formula & symmetry & system & functional & remark & result \\
\hline
VCo3 & Pm-3m & Pd substituting for V, 1 in 8 & HSE06 & - & average DOS within approximately ±0.4 eV of the Fermi level 0.439 states/eV per atom \\
HfAu₅(100) & C2/m & 8.8 Å slab & r²SCAN+SOC & - & work function φ 4.93 eV \\
Si₂GeSn(010) & Fmm2 & 14.5 Å film with H-terminated surfaces & r²SCAN & - & z_max − z_min of the non-H nuclei in the slab 13.23 Å; minimum pair distance r_min (H atoms omitted) 2.390 Å \\
Nb₆Mo₅Ti & Immm & - & PBEsol & - & average DOS within approximately ±0.4 eV of the Fermi level 0.890 states/eV per atom \\
Ta₂WCu & - & thin film exposing the (110) face, around 9 Å in thickness & MS-B86bl & - & computed E_g 0.00 eV \\
MgIr₄(110) & I4/m & 4.3 Å slab & PBEsol & - & γ_surf 2.95 J m-2 \\
Hf₃RuZn₂(110) & P4/mmm & 4.6 Å slab & r²SCAN+SOC & - & average DOS within approximately ±0.2 eV of the Fermi level 1.376 states/eV per atom \\
Ta₃Nb₃In₂ & I4mm & - & HISS & - & average DOS within approximately ±0.4 eV of the Fermi level 0.419 states/eV per atom; ΔE_mix vs. P4/mmm Ta₃In and P4/mmm Nb₃In -4.377 meV/atom \\
WCo(11-20) & R-3m & 5.4 Å slab & PBEsol & - & average DOS within approximately ±0.2 eV of the Fermi level 1.297 states/eV per atom; spin polarization around the Fermi energy -19.88 %; maximum local spin moment 0.564 Bohr magnetons \\
Ag₃Cu & P4/mmm & - & HSE03 & - & average DOS within approximately ±0.2 eV of the Fermi level 0.236 states/eV per atom; avg. Fermi velocity v_F 13.03 10⁵ m/s \\
MoPAs(110) & C2/m & 8.9 Å slab & r²SCAN+SOC & doubtful: it includes the strain energy of another functional's geometry & γ_surf 1.30 J m-2 \\
Li2InSbSe4 & I-4m2 & (100) surface, 5.6 Å film & LDA & - & ionization potential 5.12 eV \\
HgZnO2 & R-3m & (11-20) surface, 9.6 Å film & HSE06 & - & γ_surf 0.32 J m-2 \\
D0c Pt3Al & - & Bi substituting for Al, 1 in 8 & PBEsol & - & average DOS within approximately ±0.4 eV of the Fermi level 0.517 states/eV per atom \\
SiC3N4 & Pm & - & vdW-DF3-opt1 & doubtful: it includes the strain energy of another functional's geometry & ΔE_mix vs. Pnnm CN and Pnnm SiN 221.2 meV/atom \\
CoNi3 & R-3m & (10-10) surface, 5.6 Å film & HSE06 & doubtful: the cells may be in different spin or electronic states, so their differences needn't come from the stated change & net magnetic moment μ 1.16 μ_B/atom \\
Ga₃BN₂P₂ & P3m1 & - & HSE06 & doubtful: it includes the strain energy of another functional's geometry & enthalpy of formation -0.28 eV/atom \\
La-438 (La₄Ni₃O₈) & I4/mmm & tungsten atom occupying a nickel lattice site (WNi) (site 1 of 2), 1 out of 6 & r²SCAN & - & average DOS within approximately ±0.4 eV of the Fermi level 0.137 states/eV per atom; spin polarization around the Fermi energy -3.30 %; net magnetic moment of the simulation cell (spin only) 7.282 Bohr magnetons \\
lithium aluminum disulfide (LiAlS₂) & I-42d & - & SCAN+rVV10 & - & cell volume per atom 19.5 Å³/atom \\
CaAs₂(010) & Pnma & 3.8 Å slab & HSE06 & - & ionization potential 4.87 eV \\
KAuC2 & P4/mmm & (110) surface, 9.0 Å film & optB88-vdW & - & conduction band minimum below the vacuum level 3.20 eV \\
V₄GaC₂ & Cmcm & - & r²SCAN+SOC & - & average DOS within approximately ±0.4 eV of the Fermi level 0.598 states/eV per atom \\
In₂Al₃P₂As₃ & Cm & neutral vacant phosphorus site (VP) (next to 2 Al and 2 In), 30 atoms per supercell, pure elements as reference & r²SCAN+D3(BJ) & doubtful: it includes the strain energy of another functional's geometry & defect formation energy 3.69 eV \\
Li₄Sr₃Si₂N₆ & C2/m & neutral copper interstitial (Cuᵢ), 45 atoms per supercell, pure elements as reference & TM & doubtful: it includes the strain energy of another functional's geometry & defect formation energy 4.25 eV \\
Mg₅PtZn₄ & P4/mmm & neutral vacant zinc site (VZn) (8-fold site), 40 atoms/cell & HSE06 & - & average DOS within approximately ±0.4 eV of the Fermi level 0.260 states/eV per atom \\
Ni₆In₂SnSb & P2 & aluminum atom occupying an indium lattice site (AlIn) (site 2 of 2), 1 out of 6 & PBEsol & - & average DOS within approximately ±0.4 eV of the Fermi level 0.614 states/eV per atom \\
MgSc₂Ge₂(100) & P4/mbm & 13.9 Å slab & r²SCAN+D3(BJ)-ATM & - & γ_surf 1.67 J m-2 \\
K₂MgH₄Cr₂O₁₀ & P-1 & arsenic atom occupying an oxygen lattice site (AsO) (site 3 of 5), 1 out of 20 & PBEsol & - & lattice constant a 5.694 Å; length of lattice vector b 6.527 Å; cell length c 7.562 Å; mean dopant–neighbour distance over the 3 closest atoms 2.180 Å; relative change in volume per atom 5.016 % \\
Fe₄Te₃SeS₄ & Cm & - & r²SCAN & - & cell volume per atom 17.2 Å³/atom \\
In₄Sb₃Se & I-42m & tungsten atom occupying an antimony lattice site (WSb) (site 2 of 2), 1 out of 12 & PET-OMat-S (machine-learned potential) & - & substitution energy E_sub 4.77 eV \\
Ba2Mg2AsPO & Cmcm & - & GAM & - & enthalpy of formation -0.94 eV/atom \\
CoPtSi(110) & F-43m & 3.9 Å slab & PBEsol+DMFT & - & maximum long-time d-shell magnetic moment in the paramagnetic phase 1.106 Bohr magnetons; maximum instantaneous local moment of a d shell 1.602 Bohr magnetons; quasiparticle mass enhancement 5.227 \\